Simulation summary

crystal  system  functional  remark  result
gas-phase reaction Si(OCH$_3$)$_4$ + CH$_3$CH$_2$OH → Si(OCH$_2$CH$_3$)(OCH$_3$)$_3$ + CH$_3$OH  -  PW6B95-D3(BJ)//ωB97X-D3(BJ)  the same calculation in ωB97M-V missed its lab check on activation energies  ΔH‡ (298 K, singlet path, vs. separated reactants) 78.9 kJ mol⁻¹
gas-phase reaction HfFI$_3$ + HI → HfI$_4$ + HF  -  PBE0-D3(BJ)//ωB97X-D3(BJ)  the same calculation in ωB97M-V missed its lab check on activation energies  ΔH‡ (298 K, singlet path, vs. separated reactants) 33.2 kJ mol⁻¹
the gas-phase protolysis HfH(CH3O)3 + H2 → HfH2(CH3O)2 + CH3OH  -  PBE0-D3(BJ)//ωB97X-D3(BJ)  the same calculation in ωB97M-V missed its lab check on activation energies; the saddle lies below the separated products  ΔH‡ (298 K, singlet path, vs. separated reactants) 122.8 kJ mol⁻¹
gas-phase abstraction WH2Cp2 + O → WHCp2 + OH  -  PBE0-D3(BJ)//ωB97X-D3(BJ)  the same calculation in ωB97M-V missed its lab check on activation energies; the saddle lies below the separated products; strong spin-orbit coupling is left out  ΔH‡(298 K) relative to separated reactants on the triplet surface -168.1 kJ mol⁻¹
gas-phase reaction ReF$_6$ + HI → ReF$_5$I + HF  -  PW6B95-D3(BJ)//ωB97X-D3(BJ)  the same calculation in ωB97M-V missed its lab check on activation energies; strong spin-orbit coupling is left out  enthalpy barrier at 298 K with respect to the free reactants on the doublet potential energy surface 104.2 kJ mol⁻¹
vapor-phase conversion of Al(CH3)2Cl to Al(CH3N(CH3)NH)(CH3)Cl by protonolysis with (CH3)2NNH2 (byproduct CH4)  -  PBE0-D3(BJ)//ωB97X-D3(BJ)  the same calculation in ωB97M-V missed its lab check on activation energies  ΔH‡ (298 K, singlet path, vs. separated reactants) -2.8 kJ mol⁻¹
gas-phase reaction GeClI$_3$ + HI → GeI$_4$ + HCl  -  ωB97M-V//ωB97X-D3(BJ)  this method missed its lab check on activation energies  ΔH‡ (298 K, singlet path, vs. separated reactants) 145.9 kJ mol⁻¹
the gas-phase protolysis AlF3 + PH3 → Al(PH2)F2 + HF  -  CCSD(T)//ωB97X-D3(BJ)  the same calculation in ωB97M-V missed its lab check on activation energies; the saddle lies below the separated products  ΔH‡ (298 K, singlet path, vs. separated reactants) 96.6 kJ mol⁻¹
gas-phase reaction between SnCl$_4$ and GeH$_3$ yielding SnCl$_3$ and GeH$_3$Cl by abstraction  -  PW6B95-D3(BJ)//ωB97X-D3(BJ)  the same calculation in ωB97M-V missed its lab check on activation energies  enthalpy barrier at 298 K with respect to the free reactants on the doublet potential energy surface -6.5 kJ mol⁻¹
gas-phase reaction Ta(CH$_3$O)Cl$_4$ + CH$_3$OH → Ta(CH$_3$O)$_2$Cl$_3$ + HCl  -  r²SCAN-D4//ωB97X-D3(BJ)  the same calculation in ωB97M-V missed its lab check on activation energies  ΔH‡ (298 K, singlet path, vs. separated reactants) -22.2 kJ mol⁻¹
gas-phase reaction GaH$_2$F + H$_2$ → GaH$_3$ + HF  -  PW6B95-D3(BJ)//ωB97X-D3(BJ)  the same calculation in ωB97M-V missed its lab check on activation energies  ΔH‡ (298 K, singlet path, vs. separated reactants) 101.3 kJ mol⁻¹
the gas-phase silylation Cu(acac)2 + SiHCl3 → Cu(SiCl3)(acac) + Hacac  Hacac: acetylacetone (enol), acac: acetylacetonate  r²SCAN-D4//ωB97X-D3(BJ)  not checked against measurements  enthalpy barrier at 298 K with respect to the free reactants on the doublet potential energy surface 105.2 kJ mol⁻¹
gas-phase protolysis TiCpCl3 + HBr → TiCpBrCl2 + HCl  -  PW6B95-D3(BJ)//ωB97X-D3(BJ)  the same calculation in ωB97M-V missed its lab check on activation energies  ΔH‡ (298 K, singlet path, vs. separated reactants) 46.6 kJ mol⁻¹
gas-phase reaction between Al(CH$_3$)$_2$Cl and CF$_3$ yielding Al(CH$_2$)(CH$_3$)Cl and CHF$_3$ by abstraction  -  PBE0-D3(BJ)//ωB97X-D3(BJ)  the same calculation in ωB97M-V missed its lab check on activation energies  enthalpy barrier at 298 K with respect to the free reactants on the doublet potential energy surface 26.2 kJ mol⁻¹
the gas-phase oxidative addition RhH(CO)3 + HF → RhH2F(CO)3  -  CCSD(T)//ωB97X-D3(BJ)  the same calculation in ωB97M-V missed its lab check on activation energies; its basis overbinds saddles with such heavy atoms, so the barrier is probably too low  ΔH‡ (298 K, singlet path, vs. separated reactants) 141.1 kJ mol⁻¹
the gas-phase silylation Co(tmeda)Cl2 + SiH2Cl2 → Co(SiHCl2)(tmeda)Cl + HCl  tmeda: tetramethylethylenediamine  ωB97M-V//ωB97X-D3(BJ)  not checked against measurements  H(TS) − H(separated reactants) at 298 K on the quartet path 145.1 kJ mol⁻¹
gas-phase reaction B(CH$_3$)$_3$ + CH$_3$OH → B(CH$_3$)$_2$(OCH$_3$) + CH$_4$  -  PBE0-D3(BJ)//ωB97X-D3(BJ)  the same calculation in ωB97M-V missed its lab check on activation energies  ΔH‡ (298 K, singlet path, vs. separated reactants) 68.2 kJ mol⁻¹
gas-phase reaction W(NH$_2$)$_2$F$_4$ + NH$_3$ → W(NH$_2$)$_3$F$_3$ + HF  -  ωB97M-V//ωB97X-D3(BJ)  this method missed its lab check on activation energies  ΔH‡ (298 K, singlet path, vs. separated reactants) 70.0 kJ mol⁻¹
homogeneous gas reaction in which NbF$_5$ and GeH$_4$ swap ligands to yield NbHF$_4$ and GeH$_3$F  -  ωB97M-V//ωB97X-D3(BJ)  not checked against measurements; the saddle lies below the separated products  ΔH‡ (298 K, singlet path, vs. separated reactants) 99.4 kJ mol⁻¹
the gas-phase protolysis Cu(P(CH3)3)Cp + HI → Cu(P(CH3)3)I + CpH  -  PW6B95-D3(BJ)//ωB97X-D3(BJ)  the same calculation in ωB97M-V missed its lab check on activation energies  ΔH‡ (298 K, singlet path, vs. separated reactants) 0.8 kJ mol⁻¹